Compound	Symmetry	System	Method	Remark	Result
Al2B2MoNb3	P3m1	-	MS-B86bl	-	near-Fermi-level density of states (DOS, window half-width ≈ 0.2 eV) 0.373 states/eV per atom
MoNb2Ni	Fm-3m	-	BEEF-vdW	-	near-Fermi-level density of states (DOS, window half-width ≈ 0.2 eV) 1.217 states/eV per atom; average Fermi velocity 3.179 10⁵ m/s; Hill shear modulus 58.41 GPa; modulus of elasticity (Hill average) 159.3 GPa; second-order elastic constant C11 247.3 GPa; second-order elastic constant C12 168.0 GPa
C2Cr4PSi	P-6m2	cell parameters taken from Nb4SiC2P	DFT (PBEsol)	-	near-Fermi-level density of states (DOS, window half-width ≈ 0.2 eV) 0.946 states/eV per atom; spin polarisation near the Fermi level 39.03 %; largest local magnetic moment (spin contribution) 1.555 Bohr magnetons
Ce3Co2Zn2	C2/m	at 9 GPa	DFT (PBEsol)	-	near-Fermi-level density of states (DOS, window half-width ≈ 0.2 eV) 1.448 states/eV per atom
PtSi4Ti2Zr	Pm	biaxial ε∥ = +1.6%, (001) plane	AM05	-	near-Fermi-level density of states (DOS, window half-width ≈ 0.2 eV) 0.524 states/eV per atom
Co3Ni2AgIn2	R3m	on the lattice of Pd3Ni2AgIn2	DFT (PBEsol)	-	near-Fermi-level density of states (DOS, window half-width ≈ 0.2 eV) 1.470 states/eV per atom; spin polarisation near the Fermi level -70.00 %; largest local magnetic moment (spin contribution) 1.547 Bohr magnetons
Co2Ga3Ti3	P-62m	-	vdW-DF3-opt1	-	near-Fermi-level density of states (DOS, window half-width ≈ 0.2 eV) 0.543 states/eV per atom
AuCuFe2O4	P-6m2	biaxial ε∥ = -1.2%, (0001) plane	DFT (r2SCAN)	-	near-Fermi-level density of states (DOS, window half-width ≈ 0.2 eV) 0.237 states/eV per atom; spin polarisation near the Fermi level -56.31 %; largest local magnetic moment (spin contribution) 4.089 Bohr magnetons; strain energy 3.064 meV/atom; mean in-plane normal stress in the tension-positive convention -3.070 GPa
Ta3Nb2C5	Immm	+0.75% biaxial strain in the (010) plane	optB88-vdW	-	near-Fermi-level density of states (DOS, window half-width ≈ 0.2 eV) 0.344 states/eV per atom
IrTi7	I4/mmm	-	DFT (r2SCAN)	-	near-Fermi-level density of states (DOS, window half-width ≈ 0.2 eV) 1.528 states/eV per atom; energy relative to the Fm-3m phase -127.9 meV/atom
Nb2VSe4Te2	P3m1	-	r²SCAN+rVV10	-	near-Fermi-level density of states (DOS, window half-width ≈ 0.2 eV) 0.722 states/eV per atom; spin polarisation near the Fermi level -1.47 %; largest local magnetic moment (spin contribution) 1.229 Bohr magnetons
AlCa2Ir2	Immm	-0.75% uniaxial strain parallel to [001]	DFT (r2SCAN)	-	near-Fermi-level density of states (DOS, window half-width ≈ 0.2 eV) 0.378 states/eV per atom; strain energy 0.451 meV/atom; σ (uniaxial, tension positive) -0.867 GPa
Ag2CuIn2	I4/mmm	-	hybrid DFT (HSE06)	-	near-Fermi-level density of states (DOS, window half-width ≈ 0.2 eV) 0.278 states/eV per atom
FeLaSi	P4/nmm	-	DFT (PBEsol)	-	near-Fermi-level density of states (DOS, window half-width ≈ 0.2 eV) 0.904 states/eV per atom
UPdZn	P-62m	-	DFT (r2SCAN)	not the ground state	near-Fermi-level density of states (DOS, window half-width ≈ 0.2 eV) 1.059 states/eV per atom; spin polarisation near the Fermi level 32.29 %; largest local magnetic moment (spin contribution) 2.397 Bohr magnetons
AlGe2Ni7	I4/mmm	+1.5% (001) biaxial strain, out-of-plane dimension fixed	MS0	-	near-Fermi-level density of states (DOS, window half-width ≈ 0.2 eV) 0.541 states/eV per atom
In2NZr6	P4/mmm	-	LAK	-	near-Fermi-level density of states (DOS, window half-width ≈ 0.2 eV) 0.905 states/eV per atom
BMn2	I4/mcm	-	DFT (PBEsol)	-	near-Fermi-level density of states (DOS, window half-width ≈ 0.2 eV) 0.793 states/eV per atom
WCo2Ni2Al5	R3m	-	DFT (r2SCAN)	-	near-Fermi-level density of states (DOS, window half-width ≈ 0.2 eV) 0.605 states/eV per atom
La2NiCuGe2	P-6m2	-	TM	doubtful: the average over energy may be far from the value at the Fermi level itself, and can even change the other way	near-Fermi-level density of states (DOS, window half-width ≈ 0.2 eV) 0.639 states/eV per atom
YAg3Al2	Cmmm	-	DFT (PBEsol)	-	near-Fermi-level density of states (DOS, window half-width ≈ 0.2 eV) 0.394 states/eV per atom
VNi7	Fm-3m	-	SCAN+rVV10	doubtful	near-Fermi-level density of states (DOS, window half-width ≈ 0.2 eV) 0.880 states/eV per atom; spin polarisation near the Fermi level -78.37 %; largest local magnetic moment (spin contribution) 0.962 Bohr magnetons
Ru	-	-1.5% uniaxial strain parallel to [11-20]	LAK	-	near-Fermi-level density of states (DOS, window half-width ≈ 0.2 eV) 0.826 states/eV per atom; average Fermi velocity 6.435 10⁵ m/s; strain energy 4.757 meV/atom; σ (uniaxial, tension positive) -7.437 GPa
CoFe4Mn3	P2/m	at a pressure of 10 GPa	DFT (PBEsol)	-	near-Fermi-level density of states (DOS, window half-width ≈ 0.2 eV) 1.460 states/eV per atom; spin polarisation near the Fermi level 27.59 %; largest local magnetic moment (spin contribution) 2.087 Bohr magnetons